{"compound": "ilmenite-type sodium manganese trichloride", "method": "DFT-PBEsol", "magnetic moment per atom [Bohr magnetons per atom]": 1.00}
{"compound": "MnPd2Pb", "space_group": "Fm-3m", "system": "on the lattice of MnPd2Sn", "method": "r2SCAN+rVV10", "magnetic moment per atom [Bohr magnetons per atom]": 1.09}
{"compound": "Cs2KMoBrF5", "space_group": "No. 107", "method": "PBEsol+SOC", "magnetic moment per atom [Bohr magnetons per atom]": 0.30}
{"compound": "CrWCl6", "space_group": "No. 148", "method": "DFT-PBEsol", "remark": "not the ground state", "magnetic moment per atom [Bohr magnetons per atom]": 0.17}